DFT results

According to DFT-LDA, BaSrOI2 (Ima2) (remark: doubtful: it includes the strain energy of another functional's geometry) has an energy of mixing ΔE_mix (reference states: Sr2OI2 and Ba2OI2, both in space group Ibam) of 7.809 meV atom⁻¹.